Computed values

Task: estimate the ωB97X-D3(BJ) result for gaseous BMe2(hfac)⁻ (doublet, anion of: (hexafluoroacetylacetonato)dimethylborane).
Answer: Hirshfeld charge on the B atom 0.14 e, Hirshfeld charge on each methyl ligand -0.19 e, Hirshfeld charge on the hexafluoroacetylacetonato ligand -0.76 e, Hirshfeld spin population on the B atom 0.02, lowest Hirshfeld spin population on one methyl ligand 0.00 and highest Hirshfeld spin population on one methyl ligand 0.01